compound  symmetry  system  functional  electron affinity [eV]
C14H16N2O8Zn  P-1  (010) face, outermost layer a half-occupied layer of H, subsurface O, from the bulk band edges  HSE06 hybrid DFT  3.30